At the r2SCAN level, the (110) surface of Cr5Ir [P4/mmm] (6.0 Å film) (remark: doubtful) shows an electron work function of 4.95 eV.

At the HSE06 level, a (010) film of CaIr2B2 (approximately 9 Å thick, with Gd on the outermost Ca sites) shows an electron work function of 4.66 eV.

At the SOGGA level, the (110) facet of Ba3Au4Cu2 [C2/m] (t_film = 8.5 Å) shows an electron work function of 2.80 eV.

At the PBEsol level, the (101) facet of Zr2Nb2Pd [I4/mmm] (t_film = 6.5 Å) shows an electron work function of 3.44 eV.

According to vdW-DF2, the (10-11) facet of hcp nickel [P6_3/mmc] (t_film = 9.4 Å) has an electron work function of 4.63 eV. Experimentally, Ni (Fm-3m) has a work function of 5.35 eV.

At the HSE06 level, the (010) facet of Y3Au2Zn3 [Cmcm] (t_film = 10.3 Å) shows an electron work function of 3.11 eV.

According to rev-vdW-DF2, a (0001) film of Pt3Ag2 (~12 Å thick) has an electron work function of 6.15 eV.

At the HISS level, a (110) film of Mg4AgIn5 (about 9 Å thick) shows an electron work function of 4.08 eV.

According to HSE06, the (110) surface of La8AgCu2 [C2/m] (9.9 Å film) has an electron work function of 2.65 eV.

At the HSE06 level, the (100) facet of AuSnAs [C2] (t_film = 16.7 Å) shows an electron work function of 5.01 eV.

According to PBEsol, the (100) facet of Ta7Mo [I4/mmm] (t_film = 11.5 Å) has an electron work function of 4.79 eV.

At the SOGGA level, a sheet of TaSn2PtSe8 [Pm] (2 layers) shows an electron work function of 5.19 eV.